When magnesium vanadium selenide (MgV2Se4) (C2/c) is calculated with HSE06+D3 (remark: the magnetic order is undecided), the largest atom-resolved magnetic moment is 1.83 μ_B, the saturation magnetic polarisation Js is 0.34 T and the lowest energy among non-FM spin configurations, referenced to FM is -1 meV per magnetic atom.

When barium silver carbide (Ba2AgC) (C2/m) is calculated with r2SCAN meta-GGA, the mean atomic volume is 32.2 A^3/atom.

We ran r2SCAN meta-GGA on YInTiO5 (C2/c) and found that its mean atomic volume is 12.3 A^3/atom.

We ran r²SCAN+DMFT at 600 K with a fixed double counting on intermetallic VCo3Be2 (Cmcm) (double counting: fixed, bands: r2scan, kelvin: 600) and found that its DMFT magnetic-ion character of the band-edge states (lesser of the two edge values, 0 if there is no gap or a broad band defines it) is 0.00 %.